DFT-r2SCAN predicts that Co₃Ga₅Ni₄ [P3̄m1] has a net magnetization of 0.43 μB/atom.
DFT-r2SCAN gives As₂BaO₆ [P3̄1m] a net magnetization of 0.00 μB/atom.
r2SCAN+rVV10 gives Ge₂₀I₄Sb₃ [Pm3̄n] a net magnetization of 0.00 μB/atom.
DFT-r2SCAN gives BaPt₅Y₄ [Pnma] a net magnetization of 0.00 μB/atom.
DFT-r2SCAN predicts that AgAlInLiO₄ [P2₁/m] has a net magnetization of 0.00 μB/atom.
DFT-r2SCAN gives TaNb11Si11B [Cm] a net magnetization of 0.00 μB/atom.
DFT-r2SCAN gives Hf16AgC12S8 [R-3m] a net magnetization of 0.00 μB/atom.
r2SCAN+rVV10 gives InLaS₄Sr [P2₁] a net magnetization of 0.00 μB/atom.
r2SCAN+rVV10 gives BiSnNb2S4 [R-3m] a net magnetization of 0.00 μB/atom.
r2SCANh predicts that Cu15PdGa16Se16S15I [P1] has a net magnetization of 0.00 μB/atom.
r2SCAN+U predicts that Mg₂₇Ni₈O₃₆Tc [P4/mmm] (remark: the magnetic order is undecided) has a net magnetization of 0.01 μB/atom.
DFT-r2SCAN predicts that Ga₃Ir₄Mn [Fd3̄m] has a net magnetization of 0.57 μB/atom.
DFT-r2SCAN gives Ba₂InO₃Y [P4/nmm] a net magnetization of 0.00 μB/atom.
r2SCAN+rVV10 gives InO₈TlW₂ [P3̄m1] a net magnetization of 0.00 μB/atom.
DFT-r2SCAN predicts that TcP [Pnma] has a net magnetization of 0.00 μB/atom.
r2SCAN+rVV10 gives Te₉Zr₄ [R3̄m] a net magnetization of 0.00 μB/atom.
DFT-r2SCAN gives BLaPt₂ [P4/nmm] a net magnetization of 0.00 μB/atom.
DFT-r2SCAN predicts that AlF₃₆LiPt₆Sr₄ [P1] has a net magnetization of 0.00 μB/atom.
r2SCAN+rVV10 gives LaMgO₆TeTl [P4/nmm] a net magnetization of 0.00 μB/atom.
DFT-r2SCAN gives Nb₁₁O₄₀ReSr₈Tl₄ [P4] a net magnetization of 0.01 μB/atom.
DFT-PBEsol predicts that NV₂Zn [Cmcm] has a net magnetization of 0.00 μB/atom.
r2SCAN+rVV10 gives Bi₂C₃Zr₄ [P3̄m1] a net magnetization of 0.00 μB/atom.
HSEsol predicts that NiO₆V₂ [Pbcn] (remark: the magnetic order is undecided) has a net magnetization of 0.22 μB/atom.
r2SCAN+rVV10 predicts that Al₃As₅CdSn [C222] has a net magnetization of 0.00 μB/atom.